First-principles data

formula & system & functional & remark & nuclear quadrupole coupling constant C_Q of ¹⁷O [MHz] \\
\hline
amorphous InGaZnO$_{4}$ & O atom (bonded to 1 In, 1 Ga and 2 Zn; 3.75 Å from the defect) at interstitial H (charge -1; as a hydroxyl; nearest metals Zn at 2.4 Å, Ga at 2.4 Å, Zn at 2.5 Å, In at 2.7 Å and In at 2.8 Å) & LAK on r2SCAN geometries & such values missed their lab check; a learned potential made the glass; metals trap two of the electrons, and in HSE06 such forms are almost never as stable as charge +1 & -2.86 \\